## O/D0_23-ZrAl3(110) (Al-terminated), with O as atoms, 1.47 nm² cell
r²SCAN+rVV10//rev-vdW-DF2 results
remark: not checked against measurements; the surface itself rearranges
average formation energy per adsorbate with respect to O2 gas, 21.1 adsorbates/nm²: -4.81 eV
average formation energy per adsorbate with respect to O2 gas, 21.8 adsorbates/nm²: -4.80 eV